Simulation summary

| Formula | Symmetry | Case | Method | Remark | Result |
|---|---|---|---|---|---|
| Mg2TaN3 | C2/m | Mo substituting for Ta, 1 in 6 | DFT-r2SCAN | - | M_tot per cell 1 Bohr magnetons |
| CaCu2S2 (11-20) | P-3m1, trigonal | 3.8 Å thick | DFT-HSE06 | - | valence band maximum below the vacuum level 4.68 eV |
| FeCo3Ga4 | P4/mmm, tetragonal | - | PBEsol+DMFT | - | largest long-lived d-shell local moment in the paramagnetic state 1.587 Bohr magnetons; largest instantaneous d-shell magnetic moment 2.187 Bohr magnetons; quasi-particle mass in units of the bare band mass 3.027 |
| SrHfB2C2 | P-3m1, trigonal | V_Hf^{0}, 24-atom host supercell | WC | - | electronic density of states near the Fermi level (within about 0.4 eV) 0.194 states/eV per atom |
| Zn2CrAl3O8 | R-3m, rhombohedral | V_Zn^{0}, 28-atom host supercell | DFT-r2SCAN | doubtful: the run may have ended in a false, metastable or unconverged electronic or spin state | highest spin magnetic moment among all atomic sites 2.143 Bohr magnetons |
| Cd2Hg2ZnSe4S | Cm, monoclinic | - | DFT-r2SCAN | - | V/N 27.1 Å3/atom |
| Y2Ag2Te3S | Cm, monoclinic | - | PET-OMat-S (machine-learned potential) | - | arithmetic mean of the Voigt and Reuss shear moduli 21.06 GPa; VRH-averaged elastic modulus E 54.55 GPa; Γ-point frequency of the computational cell's topmost phonon branch 247.4 cm⁻¹; energy relative to the composition-weighted average of YAgS2 and YAgTe2 in their P-421m forms 16.59 meV atom⁻¹; VRH Poisson's ratio 0.295; longitudinal wave velocity of the polycrystalline aggregate 3.465 km s⁻¹ |
| HfZr4MoN6 | P3m1 | - | DFT-r2SCAN | - | unit cell dimension a 3.124 angstrom; lattice parameter c 16.48 angstrom |
| ditantalum carbide (Ta2C) | P-31m, trigonal | (10-11) facet, 10.1 Å thick | DFT-PBEsol | - | E_surf 3.32 J/m2 |
| FeRhCo2 | I-4m2, tetragonal | Ni_Rh, 1 out of 8 | SevenNet-l3i5 (machine-learned potential) | - | substitution energy E_sub -0.73 eV |
| SrRuIrGa2 (100) | I-4m2, tetragonal | 10.6 Å thick | MS1 | - | vacuum work function 3.87 eV |
| TaNb5C3 | R3 | neutral Nb vacancy (site 2 of 3), 36-atom cell | DFT-r2SCAN | - | average outward breathing displacement of the defect's nearest neighbours 0.062 angstrom; greatest distance moved by any host atom 0.081 angstrom |